First-principles data

Calculations on Ti₂TaZn [P4/mmm, no. 123] with OFR2 yield an electronic DOS in a window of about ±0.2 eV centered on the Fermi energy of 1.344 states/eV per atom and a mean magnitude of the group velocity on the Fermi surface of 2.743 10⁵ m/s.
Calculations on AuAlGeSe₄ [C2, no. 5] with r2SCAN+D3(BJ) yield a CBM effective mass of 0.16 m_e.
Calculations on the (001) face of FeSi₂ [P4/mmm, no. 123] (10.2 Å film) with TM yield an electronic DOS in a window of about ±0.2 eV centered on the Fermi energy of 0.483 states/eV per atom.
With PBEsol, we obtain for the (101) face of Mn₂FeB₂ [P4/mbm, no. 127] (9.0 Å film) a work function of 4.33 eV.
Calculations on Ag₂HgSI₂ [Cmc2₁, no. 36] with mBJ yield a CBM effective mass of 0.38 m_e.
Calculations on Ag₃SnSb [P2₁/m, no. 11] with AM05 yield an electronic DOS in a window of about ±0.4 eV centered on the Fermi energy of 0.375 states/eV per atom.
With HSE06, we obtain for Ba₂Lu₂O₅ [C2/m, no. 12] a calculated energy gap of 4.66 eV.
Calculations on C substituting for P in black P [Cmce] (1 in 24) with r2SCAN+D3(BJ) yield a unit-cell edge length a of 3.254 Å, a length of lattice vector b of 10.41 Å, a c lattice constant of 4.446 Å, a mean distance between the dopant and its 3 nearest neighbours of 1.792 Å and a volume change per atom of -2.689 %.
Calculations on Mg₆Zn₂Se₅STe₂ [Fmm2, no. 42] with SevenNet-0 (machine-learned potential) yield a G_VRH of 16.44 GPa, a Hill Young's modulus EH of 43.96 GPa, a highest phonon frequency at q = 0 for the cell used in the calculation of 309.9 cm^-1, a mixing enthalpy with respect to Pmm2 Mg₃ZnSe₃Te and Pmm2 Mg₃ZnS₃Te of -1.771 meV/atom, a Poisson's ratio (Voigt–Reuss–Hill average) of 0.337 and a vL (polycrystal) of 4.278 km/s.
Calculations on a neutral Sc-on-Y antisite in YSc2Cu [Cmcm] (32-atom cell) with HSE06 yield an electronic DOS in a window of about ±0.4 eV centered on the Fermi energy of 0.684 states/eV per atom.
With BEEF-vdW, we obtain for Ta₂Re₄W [C2/m, no. 12] a calculated energy gap of 0.00 eV.
Calculations on a (110) film of SrLaAgIn (about 8 Å thick, with Al for the outermost In) with HISS+SOC yield an electronic DOS in a window of about ±0.2 eV centered on the Fermi energy of 0.612 states/eV per atom.
Calculations on Hf5TiRh4 [P4/mmm] with PET-OMat-S (machine-learned potential) yield a compression modulus of 155 GPa.
With HISS, we obtain for Ag_Al in L21 TiCu₂Al (1 in 8) an electronic DOS in a window of about ±0.4 eV centered on the Fermi energy of 0.267 states/eV per atom.
With PBEsol, we obtain for Li₄ZrTiO₆ [C2, no. 5] (remark: doubtful) an orientationally averaged effective hole mass (harmonic average) of 1.236 m_e.
Calculations on a (101)-cut slab of Fe₄CoSi (about 11 Å thick (on the ordered crystal's own axes), with Mn for the outermost Fe) with PBEsol yield an electronic DOS in a window of about ±0.2 eV centered on the Fermi energy of 0.822 states/eV per atom, a spin polarisation in the vicinity of the Fermi level of -1.22 % and a largest atomic spin magnetic moment of 3.608 Bohr magnetons.
With SevenNet-l3i5 (machine-learned potential), we obtain for CsTiO₆I [P312, no. 149] a lowest ω_opt(Γ) (< 0 if imaginary) of 48.21 cm^-1.
With r2SCAN, we obtain for a (111)-cut slab of EuPd₃ (about 7 Å thick, with Y for the outermost Eu) a magnetic moment of 0.54 μ_B/atom.
Calculations on TaNb4N5 [Cm] with r2SCAN (remark: doubtful: the average over energy may be far from the value at the Fermi level itself, and can even change the other way) yield an electronic DOS in a window of about ±0.4 eV centered on the Fermi energy of 0.110 states/eV per atom.
With HISS, we obtain for Cl_N in Ti₂AlN [P6₃/mmc, no. 194] (1 in 8) an electronic DOS in a window of about ±0.4 eV centered on the Fermi energy of 0.334 states/eV per atom.
Calculations on Mg₂Si [P4/nmm, no. 129] with vdW-DF (remark: doubtful) yield an electronic DOS in a window of about ±0.4 eV centered on the Fermi energy of 0.250 states/eV per atom.
With OFR2, we obtain for Sn_In in ordered In₀.₂₅Ga₀.₇₅ [P4mm, no. 99] (1 in 8) (remark: doubtful: it includes the strain energy of another functional's geometry) an energy of substitution of 0.10 eV.
With r2SCAN, we obtain for La₃YZn₃Ga [R3m, no. 160] an electronic DOS in a window of about ±0.4 eV centered on the Fermi energy of 0.868 states/eV per atom, a G_VRH of 28.05 GPa, a Hill Young's modulus EH of 71.42 GPa, a mixing enthalpy with respect to R3̄m La₄Zn₃Ga and R3̄m Y₄Zn₃Ga of 16.14 meV/atom, a Poisson's ratio (Voigt–Reuss–Hill average) of 0.273 and a vL (polycrystal) of 3.788 km/s.
With optB86b-vdW, we obtain for Br_C in Ti₂GaC MAX phase [P6₃/mmc, no. 194] (1 in 8) an electronic DOS in a window of about ±0.4 eV centered on the Fermi energy of 0.464 states/eV per atom.
With r2SCAN, we obtain for V₈N [P4₂/mnm, no. 136] a compression modulus of 215 GPa.
With MACE-MPA-0 (machine-learned potential), we obtain for As_N (site 3 of 3) in Ga₄Al₂N₅P [R3, no. 146] (1 in 10) an energy of substitution of 2.07 eV.
With HSE06, we obtain for Ta substituting for Zr (6-fold site) in Zr4C3P [P63/mmc] (1 in 24) an electronic DOS in a window of about ±0.4 eV centered on the Fermi energy of 0.164 states/eV per atom.
With LAK, we obtain for the (001) face of LuAlO₃ perovskite (10.2 Å film) a calculated energy gap of 3.81 eV.
Calculations on HfWPd2Si2 [Pmn21] with PBEsol yield a formation energy per atom of -0.66 eV/atom.
With AM05, we obtain for Au3Sn2Ge2 [C2/m] an electronic DOS in a window of about ±0.2 eV centered on the Fermi energy of 0.336 states/eV per atom.
With r2SCAN, we obtain for S_Se (site 2 of 3) in a sheet of ordered MoSe₁.₅Te₀.₅ (1 in 18) a unit-cell edge length a of 3.372 Å, a length of lattice vector b of 5.828 Å, a geometric thickness (center to center of the outermost atoms) of 3.588 Å, a mean distance between the dopant and its 3 nearest neighbours of 2.403 Å and a relative change in area per atom of -0.404 %.
Calculations on the (001) face of NbNiSi [Pnma, no. 62] (7.0 Å film) with SG4 yield an electronic DOS in a window of about ±0.2 eV centered on the Fermi energy of 0.978 states/eV per atom.